First-principles data

When SnCdSe$_{2}$ (P$\bar{6}$m2, #187) is calculated with LDA (remark: doubtful: it includes the strain energy of another functional's geometry), the ΔH$_{f}$ is -0.21 eV/atom.
When GeSSe (C2) is calculated with LDA, the ΔH$_{f}$ is -0.24 eV/atom.
We ran LDA on AgNiAl2 (P-6m2) and found that its ΔH$_{f}$ is -0.30 eV/atom.
When alpha-cristobalite silica (P4$_{1}$2$_{1}$2, #92) is calculated with LDA, the ΔH$_{f}$ is -3.02 eV/atom. Measurements on it find a formation enthalpy of -904.55 kJ/mol (low cristobalite (α), 298 K).
We ran PBEsol on PbRuSr$_{2}$O$_{6}$ (I4/m, #87) and found that its ΔH$_{f}$ is -1.84 eV/atom.
We ran revTPSS on MgSn$_{2}$S$_{3}$ (P4/nmm, #129) (remark: doubtful: it includes the strain energy of another functional's geometry) and found that its ΔH$_{f}$ is -0.64 eV/atom.
We ran SCAN on Ni$_{4}$GeSi$_{3}$ (Pm, #6) (remark: doubtful: it includes the strain energy of another functional's geometry) and found that its ΔH$_{f}$ is -0.47 eV/atom.
We ran revPBE on Ta4BC (P4/mcc) (remark: doubtful: it includes the strain energy of another functional's geometry) and found that its ΔH$_{f}$ is -0.34 eV/atom.
We ran SevenNet-l3i5 (machine-learned potential) on TiGa$_{2}$SrO$_{6}$ (R32, #155) and found that its ΔH$_{f}$ is -2.17 eV/atom.
When NiPt$_{2}$Si$_{6}$ (P$\bar{3}$m1, #164) is calculated with LAK (remark: doubtful: it includes the strain energy of another functional's geometry), the ΔH$_{f}$ is -0.26 eV/atom.
We ran r2SCAN+rVV10+SOC on Hf$_{4}$Se$_{3}$S$_{5}$ (Cm, #8) (Cm-ordered, unlike-pair fraction 50%) (remark: doubtful: it includes the strain energy of another functional's geometry) and found that its ΔH$_{f}$ is -1.75 eV/atom.
When SnZrPb$_{2}$O$_{6}$ (Amm2, #38) is calculated with r2SCAN, the ΔH$_{f}$ is -2.19 eV/atom.
We ran PET-MAD-S 1.6 (machine-learned potential) on Ti$_{3}$WSi$_{4}$ (Pmm2, #25) and found that its ΔH$_{f}$ is -0.35 eV/atom.
We ran PBE on HfBaS$_{2}$ (R3m, #160) (remark: doubtful: it includes the strain energy of another functional's geometry) and found that its ΔH$_{f}$ is -1.18 eV/atom.
When Cd$_{3}$SO$_{6}$ (P2$_{1}$/m, #11) is calculated with PBEsol (remark: doubtful: it includes the strain energy of another functional's geometry), the ΔH$_{f}$ is -1.20 eV/atom.
When zincblende SiGe is calculated with PBEsol, the ΔH$_{f}$ is 0.01 eV/atom.